Formula & Symmetry & Case & Method & Remark & E_bind (> 0 attractive, < 0 repulsive) [eV] \\
\hline
Cu & Fm-3m & interstitial B paired with Al substituting for Cu, 108-site cell, d_pair = 4.06 Å, 1 host neighbor in common, CN(B–Cu) = 6 & RPBE on rescaled r²SCAN geometries & not checked against measurements; the lone B has another site of nearly the same energy; may not be converged with the k-mesh & 0.021 \\